First-principles data

PtSi64 (R-3m), Cu interstitial defect | DFT-r2SCAN | ΔV_rel(Cu_i) 6.0 Å³ | ΔM_tot of the cell on adding one Cu atom 0.00 μ_B
YHf3N4 (P6_3/mmc), Cu interstitial defect | DFT-r2SCAN (remark: with one N atom pushed out of its site) | ΔV_rel(Cu_i) 22.7 Å³